crystal	space group	case	method	remark	result
Fr4Na3AgS4	C2/m, #12	-	GGA-PBEsol	-	hole effective mass (harmonic mean over directions) 1.126 m_e; mixing energy relative to FrAgS and FrNaS in the Cmcm structure -3.364 meV/atom
K2HSBr	P2_1/m, #11	-	mBEEF	doubtful	hole effective mass (harmonic mean over directions) 2.401 m_e
Y4Hf3O12	P-1	-	r²SCAN	doubtful	hole effective mass (harmonic mean over directions) 2.001 m_e
Ca4Ag4Te4I3Cl	Cm	-	r2SCAN+D3(BJ)	-	hole effective mass (harmonic mean over directions) 0.570 m_e
Ga3Al2P4Sb	Imm2, #44	-	LDA	doubtful	hole effective mass (harmonic mean over directions) 0.372 m_e
Ta3NbN4O4	Cm	-	GGA-PBEsol	doubtful	hole effective mass (harmonic mean over directions) 1.089 m_e
Cd2Si2SbAs3	C2, #5	-	GLLB-SC	-	hole effective mass (harmonic mean over directions) 0.127 m_e
RbKMgH4	I4mm, #107	-	r²SCAN	doubtful	hole effective mass (harmonic mean over directions) 1.560 m_e
InSbSe	Cm, #8	-	r2SCAN+rVV10	-	hole effective mass (harmonic mean over directions) 0.665 m_e
PbZnSeTe	P3m1, #156	free-standing 2D crystal, 1 layer	SOGGA	-	hole effective mass (harmonic mean over directions) 0.175 m_e
NaBeP	P4/nmm	-	r2SCAN+D4	-	hole effective mass (harmonic mean over directions) 0.386 m_e
Rb2MgZn2Se4	C2/m	-	GGA-PBEsol	doubtful	hole effective mass (harmonic mean over directions) 0.547 m_e
Pb3SnO6	R-3, #148	-	r²SCAN	-	hole effective mass (harmonic mean over directions) 1.359 m_e
Rb2BaSn2Se4	C2/m	-	TASK	doubtful	hole effective mass (harmonic mean over directions) 0.913 m_e
Sn2SSe3	Pmn21	-	r2SCAN+D3(BJ)	doubtful	hole effective mass (harmonic mean over directions) 0.487 m_e
In2Ga2SSe3	Pm, #6	free-standing 2D crystal, 1 layer	PBEsol+D3(BJ)	doubtful	hole effective mass (harmonic mean over directions) 3.228 m_e